an adlayer of N(CH3)2 on Al-terminated D023-ZrAl3(110), 1.47 nm² cell
functional: rev-vdW-DF2
remark: not checked against measurements; the surface itself rearranges; may be far too high, as forms that rebuild the surface were set aside
E_f/adsorbate (mean) at 6.8 per nm², gas references CH₄, NH₃ and H₂: 1.72 eV

the reaction HCl* → Cl* + H* on Si-terminated PtSi(011) (axes b < a < c) precovered with 7.6 Pt per nm², 1.58 nm² cell
functional: harmonic transition-state theory on r²SCAN+rVV10//rev-vdW-DF2
remark: the same calculation in rev-vdW-DF2 missed its lab check on clean surfaces' barriers; the layer has a lower arrangement that the search missed; the saddle has no imaginary mode on a rigid slab
log10 of the reaction probability per gas-surface collision at 300 °C: -0.1

α-cristobalite SiO2(101) with 4.9 single silanols per nm², reaction O-Ni(acac)* + N2H4 → O-Ni(NHNH2)* + Hacac (co-reactant's ligand exchange; following O-H* + Ni(acac)2 → O-Ni(acac)* + Hacac; the grafted Ni is bonded to one O and one OH of the surface), 1.63 nm² cell
functional: transition-state theory on r²SCAN+rVV10
remark: this method missed its lab check on barriers; a spin crossing wasn't calculated; the products lie above the transition state
base-10 logarithm of the per-site rate (s⁻¹, per free site) of barrier crossing from the gas at 1 Torr and 300 °C: 1.5
base-10 logarithm of the per-site rate (s⁻¹, per free site) of barrier crossing from the gas at 1 Torr and 400 °C: 1.4
log k (base 10, s⁻¹) referenced to the adsorbed state, T = 100 °C: -1.6
log k (base 10, s⁻¹) referenced to the adsorbed state, T = 200 °C: 1.5
log k (base 10, s⁻¹) referenced to the adsorbed state, T = 300 °C: 3.6
log k (base 10, s⁻¹) referenced to the adsorbed state, T = 400 °C: 5.1

Ti2AlC (P63/mmc), F trapped at a vacancy of Al, F next to 3 Ti
functional: r2SCAN
q_Bader(F): -0.84 e
V_Bader(F): 12.2 Å^3